Calculated properties

Formula  Case  Method  Remark  E − E(monoclinic film) [meV per formula unit]
Si-doped antipolar orthorhombic Pbca ZrO₂ with 6.25% of the cation sites occupied by Si  clamped to the polar phase's (001) plane at +2% biaxial strain, in its own lowest orientation, one quasi-random Zr30Si2O64 cell  HSE06 on r2SCAN+rVV10 geometries  not checked against measurements  127.3